Calculated properties

Within r²SCAN+rVV10, PH3 on fluorinated MgO(111) exposing 13.1 bridging F per 100 Å² (non-dissociative adsorption, θ = 1.09 nm⁻²) is found to have a min. nonbonded d(P···F), P in adsorbate, F in surface of 3.12 Å and a largest change in P–H bond distance upon adsorption of 0.001 Å.